Simulation summary

CH$_3$C/W(110), 1.14 nm² cell by rev-vdW-DF2 (remark: the surface itself rearranges; a forced packing, past saturation) -> adsorbate formation energy averaged over the layer, 14.1 nm⁻², with chemical potentials set by CH$_4$(g) and H$_2$(g) 2.66 eV
Ge substituting for one Al atom in the top layer of Al/Sc-terminated Al$_3$Sc(111) by r2SCAN+rVV10 on rescaled rev-vdW-DF2 geometries (remark: the same calculation in rev-vdW-DF2 missed its lab check on pure metals) -> formation energy of substitutional Ge on the Al site (referenced to the elemental solids) -0.49 eV, E$_{seg}$ (vs. equivalent site 4.9 Å deep, negative when this site is preferred) -0.54 eV